Calculated properties

ordered Zr₀.₅Ti₀.₅N(101̄0) slab in P3̄m1, trigonal, film thickness 6.3 Å / HSE06 / theoretical band gap 0.00 eV
LaScNi₂Si₂(112̄0) slab in P3̄m1, trigonal, film thickness 6.2 Å / r²SCAN / work function 3.75 eV
Ba2Ir3O9 in I23, F substituting for O (site 1 of 2), 1 in 18 / r²SCAN / substitution energy -1.32 eV
WMo4S5Se5 in Cm, sheet, 2 layers / r2SCAN+D3(BJ) (remark: doubtful) / ionization potential 5.56 eV
Pb3CdSSe3, sheet / LDA (remark: doubtful) / electron affinity 3.90 eV
ordered TiMoS₃.₅Te₀.₅ in P3m1, trigonal, neutral sulfur vacancy (site 4 of 7), 36-atom supercell / HSE06+D3(BJ) (remark: doubtful) / net spin moment of the cell 2.491 μB
InGaSe2 in Imm2, sheet, 1 layer / rev-vdW-DF2 / ionization potential 5.99 eV
ordered Mg₀.₅Zn₀.₅Ga₂O₄ in C2/m, monoclinic, gallium-site silicon (4-fold site), substitution level 1/8 / r²SCAN / substitution energy 0.08 eV
CaPd₂PAs in I4mm, tetragonal, arsenic-site bismuth, substitution level 1/9 / HSE06 (remark: doubtful: it includes the strain energy of another functional's geometry) / substitution energy 1.13 eV
RuIr5Ga4 in P4/mmm / SevenNet-l3i5 (machine-learned potential) / energy of formation -0.29 eV per atom
Zr3MoC2N2 in P1, neutral N vacancy (next to 2 Mo and 4 Zr), 32-atom cell, from the pure elements / PBEsol / defect formation energy 1.84 eV
Cd₂HgSeTe₂ in P3m1, trigonal / PBEsol / bulk modulus 44 GPa